Computed values

the reaction Al(CH3)3* → Al(CH3)2* + CH3* on Al/Ni-terminated NiAl(110) precovered with 12.8 Al per nm², 0.94 nm² cell; r2SCAN+rVV10//rev-vdW-DF2 (remark: the same calculation in rev-vdW-DF2 missed its lab check on clean surfaces' barriers; an adsorbed state may be short-lived; the surface itself rearranges; no saddle, as the path falls straight to the products; a reactant or product has no intact minimum); energy of the proposed path's top above the separately adsorbed products 0.00 eV
the reaction O3* → O2* + O* on Ru(0001) precovered with 1.9 (Cp) per nm², 1.59 nm² cell; r2SCAN+rVV10//rev-vdW-DF2 (remark: the same calculation in rev-vdW-DF2 missed its lab check on clean surfaces' barriers; an adsorbed state may be short-lived; no saddle, as the path falls straight to the products; a reactant or product has no intact minimum); energy of the proposed path's top above the separately adsorbed products 3.12 eV
I-precovered Ir(111) (6.8 × 10¹⁴ I cm⁻²): H₂* → 2 H*, 1.03 nm² of surface per periodic cell; optB88-vdW//rev-vdW-DF2 (remark: the same calculation in rev-vdW-DF2 missed its lab check on clean surfaces' barriers; getting through the layer probably has a higher barrier; no saddle was found on the path); energy of the proposed path's top above the separately adsorbed products 0.16 eV; energy of the proposed path's top relative to the gas-phase reactant 0.24 eV
reaction Mo((CH3)3CN)* → Mo* + (CH3)3CN* on Mo(110) precovered with 10.7 O per nm², 1.12 nm² of surface per periodic cell; optB88-vdW//rev-vdW-DF2 (remark: the same calculation in rev-vdW-DF2 missed its lab check on clean surfaces' barriers; the layer has a lower arrangement that the search missed; the layer rearranges into a higher form than its reference, and a lower one may exist; no saddle, and the path may rise further); energy of the proposed path's top above the separately adsorbed products 0.79 eV